Computed values

With harmonic transition-state theory on r2SCAN+rVV10//rev-vdW-DF2, we obtain for the H-transfer step from adsorbed CCCHO to the Rh(100) surface, CCCHO* → CCCO* + H* (remark: the same calculation in rev-vdW-DF2 missed its lab check on barriers) a base-10 logarithm of the forward reaction rate constant in s⁻¹ at 200 °C of 4.1, a base-10 logarithm of the forward reaction rate constant in s⁻¹ at 300 °C of 5.9, a base-10 logarithm of the forward reaction rate constant in s⁻¹ at 400 °C of 7.2 and a log10 k_b (s⁻¹ per site, unit coverages) at 300 °C of 4.9.
With r2SCAN+rVV10, we obtain for Sc (single atom) / free-standing pristine 1L 1T-HfS2 (where the adatom comes to rest) (remark: this method missed its lab check) a d_⊥ from the sheet mid-plane of 2.55 Å.
With harmonic transition-state theory on optB88-vdW//rev-vdW-DF2, we obtain for CH3CH(CH3)OH(ad) → CH3C(CH3)OH(ad) + H(ad) on Cp/Ru(0001) (Cp precoverage 1.9 × 10¹⁴ cm⁻²) (slab cell with a surface area of 1.59 nm²) (remark: the same calculation in rev-vdW-DF2 missed its lab check on clean surfaces' barriers; any barrier to entering the layer is left out; may be too fast, as any rise to the separated fragments isn't counted) a log₁₀ of the reaction probability per gas-surface collision at 300 °C, without blocking by the layer of -5.7.
With RPBE//rev-vdW-DF2, we obtain for HCOOH* → HCOO* + H* on Ir(111) precovered with 7.8 Cl/nm² (slab cell with a surface area of 1.03 nm²) (remark: not checked against measurements; the search may have missed a lower arrangement of the layer) a surface reaction energy ΔE, each adsorbate in its own cell of 1.09 eV.
Calculations on a surface Mo atom (bonded to 10 Mo, and to W of the adsorbate; level with the adsorbate-free surface's top heavy atom) beside intact adsorbed W(NtBu)2(NMe2)2 on bare Mo(110) slab (at a coverage of 0.65/nm²) with RPBE ΔSCF on r2SCAN+rVV10 geometries (remark: its lab check passed, but had no case like this; partly dissociated, with a bond stretched by over 18%; at best metastable, as a reacted form is lower) yield a Mo 3d5/2 binding energy (referenced to the Fermi level, calibrated to one measured line) of 227.63 eV and an E_B(Mo 3d5/2) − E_B(substrate Mo 3d5/2) of -0.26 eV.
With RPBE ΔSCF on r2SCAN+rVV10 geometries, we obtain for a Cl atom (in Cl4W; bonded to W, and to 3 Ta of the surface; one of 4 alike) of the adsorbed product of the step WCl5 → WCl4* + Cl* on bare Ta(110) slab (at a coverage of 0.81/nm²) (remark: not checked against measurements; the product may have lower forms) a BE(Cl 2p3/2) + Φ(adsorbate-free surface) − BE(Cl 2p3/2, Cl bonded to H in HCl gas) of -2.52 eV.
Calculations on a surface Y atom (bonded to 5 O, and to Cl of the adsorbate; 0.9 Å below the adsorbate-free surface's top heavy atom; one of 3 alike) beside reacted SiMe3Cl (split into C3H9Si (on O and Y) and Cl (on Y)) on (111)-oriented bixbyite Y2O3 with a bare surface (at a coverage of 0.52/nm²) with r2SCAN ΔSCF on r2SCAN+rVV10 geometries (remark: its lab check passed, but had no case like this; other products may be lower; less sure for a transition metal in a compound) yield an E_B(Y 3d5/2) − E_B(substrate Y 3d5/2) of 0.27 eV, an Y 3d5/2 initial-state shift vs. the substrate line of 0.19 eV and a final-state (screening) contribution to the Y 3d5/2 binding energy shift from the substrate line of 0.08 eV.
Calculations on interstitial H near the SiO2/Si(110) interface (3.0 Å inside a-SiO2 from interface 2, coordinated by 1 O (q = +1) or 1 Si (q = -1)) with HSE06 (remark: one site in one model; one charge is only metastable; its rebonding leaves an atom further out short of a bond; the H stays a proton, with its electrons on the stack's own atoms; this method missed its lab check; includes rebonding) yield an energy level above the valence band of silicon for a vertical change of charge state from 0 to +1 of 0.29 eV, an E_relax after vertical transition (0 → +1) of 1.19 eV and a total mass-weighted displacement, +1/0 of 11.5 amu^½ Å.